Simulation summary

intermetallic TiIrCoAl (space group F$\bar{4}$3m, no. 216), under an applied pressure of 12 GPa / SevenNet-l3i5 (machine-learned potential) / mean atomic volume 13 Å³/atom